SCAN gives As1 Ga1 In5 P1 Sb4 (space group Cm, #8) (remark: doubtful: it includes the strain energy of another functional's geometry) an energy of mixing from In5GaAs2Sb4 and In5GaP2Sb4 in the Cm structure of -0.230 meV/atom.